Crystal  Space group  Case  Functional  Displacement d_max of the most displaced host atom [angstrom]
Y3Pt2Au3  P31m  neutral interstitial gold (Au(i)), 24-atom cell  DFT (r2SCAN)  0.363
Ra2CuPoO6  Fm-3m  neutral Po-on-Cu antisite, 40-atom cell  DFT (r2SCAN)  0.110
LiCoPO4  C2/c  neutral oxygen vacancy (VO) (3-fold site), 42-atom cell  DFT (r2SCAN)  0.193
BaIr2Ga9  P6/mmm  neutral barium-on-iridium antisite defect (BaIr), 24-atom cell  DFT (r2SCAN)  0.286
Nb2Ti3C5  R-3m  neutral nitrogen interstitial defect (N(i)), 40-atom cell  DFT (r2SCAN)  0.166
Hf2Ta2Se7Te  Pm  neutral interstitial tantalum (Ta(i)), 24-atom cell  r²SCAN+D3(BJ)  0.499
Sn2GeSiO8  Imm2  neutral fluorine interstitial defect (F(i)), 36-atom cell  hybrid DFT (HSE06)  1.315
ZnMnAsO  P4/nmm  neutral O interstitial, 32-atom cell  DFT (r2SCAN)  0.589
CsAgZrF6  P312  neutral O interstitial, 27-atom cell  DFT (r2SCAN)  1.023
K4CdCl6  R-3c  neutral Cl vacancy, 44-atom cell  DFT (r2SCAN)  0.266
KAgCO3  Pcca  neutral interstitial oxygen (O(i)), 24-atom cell  DFT (r2SCAN)  0.374
VNi2Ga  P63/mmc  neutral N interstitial, 32-atom cell  DFT (r2SCAN)  0.215
Ca4Pd2N  I4/mmm  neutral interstitial nitrogen (N(i)), 35-atom cell  DFT (r2SCAN)  1.032
HfTa2Pt2S10  P-1  neutral Hf interstitial, 30-atom cell  r²SCAN+D3(BJ)  0.752
YAlSi  I4_1md  neutral argon interstitial defect (Ar(i)), 30-atom cell  DFT (r2SCAN)  0.674
SnSb11  P3m1  neutral interstitial antimony (Sb(i)), 48-atom cell  DFT (r2SCAN)  1.622
MgCuPI  Pmm2  neutral P-on-Cu antisite, 32-atom cell  DFT (PBEsol)  0.427
RbGeF2Cl  P21/m  neutral Ar interstitial, 40-atom cell  DFT (r2SCAN)  2.302
SrZn2In  R3m  neutral boron interstitial defect (B(i)), 32-atom cell  DFT (r2SCAN)  1.431
Li7NbO6  R3  neutral Nb interstitial, 28-atom cell  DFT (r2SCAN)  0.589
CaAgAsO4  I-4  neutral F interstitial, 28-atom cell  DFT (r2SCAN)  1.237
SrCa2Ag9  C2/m  neutral interstitial calcium (Ca(i)), 36-atom cell  DFT (r2SCAN)  1.434
In4PSb3  R3m  neutral interstitial antimony (Sb(i)), 32-atom cell  DFT (r2SCAN)  2.472
Ta4VN5  P-6m2  neutral oxygen interstitial defect (O(i)), 40-atom cell  DFT (r2SCAN)  0.638
Ge2Si  C2221  neutral Ge interstitial, 24-atom cell  DFT (r2SCAN)  2.342
Sr2BeP2  Cmc2_1  neutral interstitial beryllium (Be(i)), 30-atom cell  DFT (r2SCAN)  1.416
ScTiO  P4/nmm  neutral O interstitial, 24-atom cell  DFT (r2SCAN)  0.237
Sr4PdZn3  Pmm2  neutral zinc vacancy (VZn) (site 1 of 3), 32-atom cell  DFT (r2SCAN)  0.235
Cu5ZnO8  F-43m  neutral O interstitial, 28-atom cell  DFT (r2SCAN)  0.748
Ca8BiSb5  I-4  neutral interstitial calcium (Ca(i)), 28-atom cell  DFT (r2SCAN)  0.421
CsSrBr3  R-3  neutral xenon interstitial defect (Xe(i)), 30-atom cell  DFT (r2SCAN)  0.403
BaH2At  Cm  neutral astatine vacancy (VAt) (7-fold site), 32-atom cell  DFT (PBEsol)  0.252